{"compound": "Ba4MgZn3Ge4", "space_group": "Imm2", "method": "DFT-HSE06", "density of states within about 0.4 eV of the Fermi level [states/eV per atom]": 0.173}
{"compound": "SrAg3Ga2", "space_group": "P-1", "system": "neutral C_i, 24-site supercell", "method": "SOGGA", "density of states within about 0.4 eV of the Fermi level [states/eV per atom]": 0.420}